one Re atom on free-standing pristine monolayer InSe, where it lands / r²SCAN+rVV10 (remark: the spin state depends on the k-mesh) / Hirshfeld spin moment of Re 4.92 μ_B / total magnetic moment 5 μ_B